First-principles data

At the HSE06 hybrid DFT level, a (1 0 0)-oriented surface of CaPtPdGa₂ (P4/nmm) (thickness t = 4.1 Å) shows a density of states within about 0.2 eV of the Fermi level of 0.362 states/eV per atom.
According to DFT (PBEsol), La2NiCuO6 (R-3) has a lowest optical phonon at the zone centre (negative if imaginary) of 66.80 cm⁻¹.
According to r²SCAN+D3(BJ)-ATM, a neutral Sr vacancy in Sr2MgPoO6 (C2/m) (30-atom cell) has a net spin moment of the cell of 2 μB and a largest spin moment on one atom of 0.273 μB.
At the HSE06 hybrid DFT level, Zr₂InN (P2₁/m) shows a density of states within about 0.4 eV of the Fermi level of 0.424 states/eV per atom.